compound; symmetry; case; functional; remark; result
β-Si3N4; P63/m; Zn on Si's site, charge -1, spin 1/2, about Cs symmetry, nucleus: Si with 4 N at 1.72 to 1.74 Å, 1.74 Å from the atom with the most spin, mean of 2 alike; HSE06; the isotropic part lacks core polarization; "isotropic part of the ²⁹Si hyperfine tensor 28.7 MHz; ²⁹Si anisotropic hyperfine parameter b (with A∥ = a + 2b) 0.34 MHz"
bare Ir(111); -; "C atom (in C3H9AlN; bonded to 3 H and N; one of 3 alike) of reacted AlH3(NMe3) (split into C3H9AlN (on Ir) and 3 × H (on Ir)), coverage 0.98 per nm²"; RPBE ΔSCF on r2SCAN+rVV10 geometries; "not checked against measurements; other products may be lower; the hole is probably overscreened in this small cell; a charge-transfer final state, so the main line may lie higher"; core-level C 1s binding-energy shift (relative to C bonded to 3 H and N in gaseous AlH3(NMe3), after adding the adsorbate-free surface's work function) 0.89 eV
Cl_O in amorphous In-Ga oxide (In:Ga = 2:1); -; mean over sites, EF = E_CBM, vs. ½Cl₂ and ½O₂; r²SCAN; "a learned potential made the glass; not checked against measurements; some sites trap no further electrons; some of its traps are shallow in r2SCAN, and may ionise in a larger cell"; E^f (q = -1) 4.09 eV
gas-phase dissociation WO2Me⁺ → WO2 + CH3⁺; -; -; ωB97M-V//ωB97X-D3(BJ); "not checked against measurements; spin-contaminated"; ΔE_diss(0 K) 4.44 eV
gas-phase reaction CrO → Cr + O; -; -; CCSD(T)//PBE0-D3(BJ); "not checked against measurements; a large T1 diagnostic"; DH_298 (bond dissociation enthalpy) 452.2 kJ mol⁻¹
amorphous HfO2 with 6.7 F per nm²; -; etch step *HfF4 + HCl(g) → *HfF4-Cl + H (on 1 O) (HCl splitting its H-Cl bond), at a site where one Hf atom starts bonded to O at 1.96, O at 2.03, O at 2.03, F at 2.16, F at 2.18, F at 2.25, F at 2.43 Å, 1.19 nm² cell; rev-vdW-DF2//r2SCAN+rVV10; "not checked against measurements; one patch of a glass that a learned potential made; one site of one small amorphous model; other bonds change too; the product isn't quite the equation's; the surface is metastable, as it has a lower form"; reaction energy with the separated reactants as the zero of energy -0.97 eV
reaction RuO(dmbd)* → Ru(dmbd)* + O* on Ru(0001); -; dmbd: 2,3-dimethylbutadiene; RPBE//rev-vdW-DF2; this method puts whole depositions too far uphill; ΔE_rxn (species adsorbed separately) -0.73 eV
gaseous isoprene; -; name: 2-methyl-1,3-butadiene; ωB97X-D3(BJ); -; "shortest C–H bond length 1.094 Å; longest C–H bond distance 1.102 Å; minimum C-C bond length 1.338 Å; length of the longest carbon–carbon bond 1.508 Å"
metathesis reaction TaCl₅ + Al(CH₃)₃ → Ta(CH₃)Cl₄ + Al(CH₃)₂Cl in the gas phase; -; -; CCSD(T)//ωB97X-D3(BJ); not checked against measurements; enthalpy of reaction at 298 K -46.2 kJ mol⁻¹
gas-phase dissociative ionization e⁻ + C2H3F → CHF=CH + H⁺ + 2 e⁻; -; parent molecule: fluoroethylene; PBE0-D3(BJ)//ωB97X-D3(BJ); -; thermodynamic energy threshold E_thr at 0 K 18.40 eV
IrZr; Cmcm; Fuchs–Sondheimer p = 0, no grain-boundary scattering, averaged over orientations; RPBE + a Boltzmann size-effect model; "not checked against measurements; its bulk resistivity comes from a calculation that missed its lab check"; "electrical resistivity at T = 295 K for a square cross-section interconnect line with 5 nm width 77.6 micro-ohm cm; electrical resistivity at T = 295 K for a square cross-section interconnect line with 10 nm width 49.9 micro-ohm cm; electrical resistivity at T = 295 K for a square cross-section interconnect line with 20 nm width 35.8 micro-ohm cm; electrical resistivity at T = 295 K for a square cross-section interconnect line with 50 nm width 27.3 micro-ohm cm"
amorphous indium gallium oxide with an atomic In:Ga ratio of 3:1; -; O atom (bonded to 4 In at 2.06 to 2.26 Å), defect-free, melt-quenched sample 2; r2SCAN with semicore states; "such values missed their lab check; a learned potential made the glass"; oxygen-17 quadrupolar coupling C_Q -2.69 MHz
an adlayer of SiH3 on Mo(321); -; 1.11 nm² cell; rev-vdW-DF2; -; "mean reaction energy per adsorbate for forming the adlayer from SiH₄(g) and H₂(g), at 0.9 nm⁻² -2.44 eV; mean reaction energy per adsorbate for forming the adlayer from SiH₄(g) and H₂(g), at 2.7 nm⁻² -2.46 eV; mean reaction energy per adsorbate for forming the adlayer from SiH₄(g) and H₂(g), at 7.2 nm⁻² -1.96 eV; mean reaction energy per adsorbate for forming the adlayer from SiH₄(g) and H₂(g), at 8.1 nm⁻² -1.76 eV; mean reaction energy per adsorbate for forming the adlayer from SiH₄(g) and H₂(g), at 10.8 nm⁻² -1.10 eV"
BPSG with an atomic ratio B:P:Si = 3:2:14 (modeled as Si₂₈B₆P₄O₇₅); -; one Cl2 molecule, site of lowest insertion energy in one supercell, nearest atom of the unperturbed glass 2.94 Å from its center, tightest contact Cl–O 2.81 Å, thermal motion neglected; r2SCAN+rVV10; the glass is a bond-switching model; "net AIM charge on the molecule -0.02 e; guest molecule bond length 1.995 Å; largest atomic displacement u_max (glass atoms only) 0.15 Å; strain energy E_strain of the host glass 0.06 eV"
amorphous Ga2O3; -; "Ga atom (neighbours O at 1.80, 1.82, 1.83 and 1.85 Å; nearest metal Ga at 3.01 Å; 4.52 Å from the defect) at interstitial H (charge 0; as unbonded H; nearest metals Ga at 2.4 Å, Ga at 2.7 Å, Ga at 2.8 Å, Ga at 2.9 Å and Ga at 3.0 Å)"; r²SCAN; "a learned potential made the glass; this method's Ga and In couplings were 30 to 70% too small in two measured radicals; the isotropic part lacks core polarization; this form is never the stable one in HSE06"; "⁶⁹Ga isotropic hyperfine coupling constant 14.1 MHz; smallest-magnitude principal value of the ⁶⁹Ga hyperfine tensor 12.5 MHz; ⁶⁹Ga hyperfine tensor eigenvalue of second-largest magnitude 12.7 MHz; ⁶⁹Ga hyperfine coupling Azz (largest-magnitude principal value) 17.0 MHz"
bare Rh(111) surface; -; "O atom (in OS; bonded to S) of reacted SOCl2 (split into OS (on Rh) and 2 × Cl (on Rh)), surface concentration Γ = 1.01 nm⁻²"; PBEsol ΔSCF on r2SCAN+rVV10 geometries; other products may be lower; O 1s core-level binding energy relative to EF (calibrated against one experimental peak) 530.03 eV
amorphous In-Ga-Zn oxide (In:Ga:Zn = 10:1:1); -; "O vacancy (charge +1; the missing O was bonded to 3 In and 1 Zn; nearest metals In at 2.2 Å, In at 2.2 Å, Zn at 2.7 Å, In at 2.8 Å and Zn at 3.7 Å)"; LAK on r2SCAN geometries; "not checked against measurements; a learned potential made the glass; this form is never the stable one in HSE06"; "overall ESR hyperfine broadening from In, Ga and H nuclei (standard deviation σ) 484.1 mT; overall ESR hyperfine broadening from In, Ga and H nuclei (standard deviation σ, single dominant nucleus excluded) 25.5 mT; spin-density participation ratio normalised to a cell of about 180 atoms 0.034"
In-Ga-Zn oxide (amorphous, 4:2:3 metal atomic ratio); -; O atom (of those within 4 Å) whose 1s level changes most at an O vacancy holding one H (charge +1); LAK ΔSCF on r2SCAN geometries; "not checked against measurements; a learned potential made the glass; some sites include a lasting rearrangement of the glass"; dispersion (1 s.d.) of oxygen 1s core-level shifts among 18 sites 0.35 eV
α-gallium(III) nitride; -; Mn replacing Ga (Mn_Ga), charge +2, spin 1, about C3v symmetry, nucleus: Ga with 4 N at 1.94 to 1.96 Å, 5.53 Å from the atom with the most spin, mean of 6 alike; PBEsol on HSE06 geometries; the isotropic part lacks core polarization; "Fermi contact term for ⁶⁹Ga 0.93 MHz; ⁶⁹Ga anisotropic hyperfine parameter b (A∥ = a + 2b) 0.21 MHz"
clean TiN(100); -; (dimethylamino)trimethylsilane adsorbed, cell footprint 1.16 nm²; r2SCAN+rVV10; -; "minimum N(molecule)–Ti(surface) distance 2.53 Å; maximum relative elongation of the molecule's Si–N bonds on adsorption 3 %; Q_Bader(adsorbate) -0.07 e"
Zn/Si co-substituted wurtzite GaN with cation-site fractions of 16.7% Zn and 16.7% Si; -; film orientation (0001), 0% biaxial strain, Ga₃₂Zn₈Si₈N₄₈ simulation cell, one quasi-random structure; LDA; the same calculation in r2SCAN+rVV10 missed its lab check; "in-plane optical dielectric constant (perpendicular to c) 5.61; ε∞ parallel to c 5.81"
zinc-blende gallium(III) arsenide; F4̄3m; S-Si pair (S_As–Si_As), charge 0, Cs symmetry, atom: the defect's Si, with 4 Ga as neighbours; r²SCAN; -; "highest single-atom vibrational wavenumber with all other atoms frozen 361 cm^-1; ν̃_E (intermediate-stiffness axis, all other atoms fixed) 360 cm^-1; ν̃_E (softest axis, all other atoms fixed) 343 cm^-1"
Bi₄Pt₃La₃; I4̄3d; relaxed using the r2SCAN functional; LAK + Boltzmann transport with a constant mean free path; "the same calculation in r2SCAN missed its lab check; without dispersion, so weakly bound layers or chains may lie too far apart"; initial slope dρ_H/dB of the ordinary Hall resistivity at 295 K (negative if electron-like) -2.91 ×10⁻¹⁰ m³/C
amorphous InGaZnO4 (cooled at 3 K/ps); -; "O atom (bonded to 1 In, 2 Ga and 1 Zn; 2.70 Å from the defect) at an O vacancy holding one H (charge +1; as H on metal; the missing O was bonded to 3 In; nearest metals In at 1.9 Å, In at 2.2 Å, In at 2.3 Å, Ga at 2.9 Å and Ga at 3.5 Å)"; r²SCAN; "not checked against measurements; a learned potential made the glass; without the cell's charged background, about 0.2 eV higher per unit of positive charge; with the core hole its sign may differ"; "initial-state O 1s core-level binding energy shift relative to the O average in the defect-free film -0.21 eV; O 1s binding energy shift without final-state effects, relative to the same atom in the absence of the defect 0.14 eV"
polar orthorhombic (Pca21) HfO₂ with Er on 6.25% of the cation sites and compensating vacancies on 1.56% of the O sites; -; one Hf₃₀Er₂O₆₃ quasi-random supercell as a single-domain (001) film, equibiaxial strain of 0%, Voigt axes set with 1 on the long axis and 3 on the polarization vector counted from the fluorite structure; LDA; not checked against measurements; d33,f (clamped film, out-of-plane) -3.54 pm/V
additional N atom in a-MoN; -; in one cell, at the most stable site, with nearby atoms Mo 1.99, Mo 2.12, Mo 2.18, Mo 2.21, Mo 2.26 Å away, without zero-point energy; PBEsol on rescaled r2SCAN geometries; "not checked against measurements; a learned potential made the glass"; solution energy Es per dissolved atom at the energetically preferred site, from N₂ gas -1.17 eV
bare silicon (001) wafer surface, 2×1 reconstructed; -; "reaction SiH3Cl(g) → SiH2Cl* + H* (dissociative adsorption; SiH2Cl goes to the Ge atom and H to the Si atom) at the two atoms of one dimer (bare Si and bare Ge), cell cross-section 2.36 nm² parallel to the surface"; HSE06-D3(BJ)//r2SCAN+rVV10; not checked against measurements; "precursor-state adsorption energy before reaction (negative = bound) -0.59 eV; reaction energy with the separated reactants as the zero of energy, to the product -2.13 eV"
vacancy-compensated Gd-doped HfO₂ (monoclinic, P21/c) with 12.5% Gd on cation sites and 3.12% vacancies on O sites; -; 0 GPa, Hf₂₈Gd₄O₆₂ quasirandom supercell, single configuration; LDA; not checked against measurements; energy above the polar orthorhombic phase (Pca2_1) -18.3 meV per formula unit
Co; P63/mmc; O migration by the interstitial mechanism, ferromagnetic; PBEsol on rescaled RPBE geometries; the same calculation in RPBE missed its lab check on diffusivities; "3D migration energy barrier Em without zero-point correction 1.02 eV; migration energy Em for three-dimensional diffusion including RPBE ZPE 1.01 eV"
copper; Fm3̄m; He interstitial migration; r2SCAN+rVV10 on rescaled r2SCAN geometries; not checked against measurements; "3D migration energy barrier Em without zero-point correction 0.09 eV; ZPE-corrected 3D migration barrier (ZPE from r2SCAN) 0.06 eV"
Ti_Hf in the TiN(001)/m-HfO₂(010)/TiN(001) stack with 3.7 excess O per nm²; -; in the m-HfO₂ dielectric, 3.2 Å from the terminating plane of the electrode at interface 1, first shell of 6 O, density per area 9.4×10¹³ cm⁻²; PBEsol; "one site in one model; not checked against measurements"; formation energy at the electrode's Fermi level (against hcp Ti and hcp Hf) 1.20 eV
sapphire (aluminum oxide); -; P interstitial defect (Pᵢ); r²SCAN; -; "Bader charge of the P atom in charge state +5 3.71 e; Bader charge of the P atom in charge state +4 2.83 e; Bader charge of the P atom in charge state +3 2.33 e; Bader charge of the P atom in charge state +1 0.65 e; Bader charge of the P atom in charge state -1 -0.87 e; Bader charge of the P atom in charge state -3 -2.27 e"